Computed values

Q: What does GGA-PBE give for TeN2 in P63/mmc (on the lattice of WN2)?
A: The min. optical phonon freq. at Γ (imag. as negative) is -132.1 cm⁻¹.

Task: estimate the PET-OMat-S (machine-learned potential) result for CLaRe2Si in Cmcm.
Answer: average volume per atom 16.6 Å³ per atom

Task: estimate the GGA-PBE result for a two-dimensional structure of CrNbSe4.
Answer: DOS near EF (about ±0.2 eV) 0.410 states/eV per atom, spin polarisation near the Fermi level 10.06 % and maximum local spin moment 2.419 μB

Q: What does PET-OMat-S (machine-learned potential) give for ScSi2V in Pmn2_1?
A: The min. optical phonon freq. at Γ (imag. as negative) is 157.1 cm⁻¹.